PtPd2Au (R-3m)
functional: DFT-HSE06
theoretical bandgap energy: 0.0 eV

tetragonal Zr<sub>5</sub>AlPb<sub>2</sub> (I4/mcm, #140)
functional: DFT-PBEsol
lowest zone-center optical phonon frequency (negative if imaginary): 57.25 1/cm

monoclinic ordered ZnS<sub>0.25</sub>Se<sub>0.75</sub> (Cm, #8), Vac<sub>S</sub>[0] defect, 32-site supercell
functional: HSE12+SOC
theoretical widest gap in the density of states around E<sub>F</sub>: 2.756 eV
theoretical highest occupied to lowest unoccupied eigenvalue gap: 2.756 eV

monoclinic HfTaTeSSe<sub>2</sub> (C2/m, #12)
functional: vdW-DF3-opt2
remark: doubtful: it includes the strain energy of another functional's geometry
excess enthalpy over a mechanical mixture of P2/m HfTaS<sub>2</sub>Se<sub>2</sub> and P2/m HfTaTe<sub>2</sub>Se<sub>2</sub>: 10.55 meV atom⁻¹